DFT results

formula  symmetry  case  theory  result
linnaeite (Co3S4)  -  (001)-plane biaxial strain: +2.25%  RPBE  lowest zone-centre optic mode frequency (negative when imaginary) 114.7 cm⁻¹
Zr3Si3N8  No. 146  -  SevenNet-l3i5 (machine-learned potential)  V/N 11.9 Å³ per atom
VTa2NbC4  Pmm2  -2.25% uniaxial strain along [100], other dimensions held  r2SCAN+rVV10  total energy per atom referenced to zero strain 10.72 meV per atom; uniaxial normal stress (compression negative) -14.16 GPa
Nd7Mn4InSi12  No. 83  -  PBE  V/N 19.6 Å³ per atom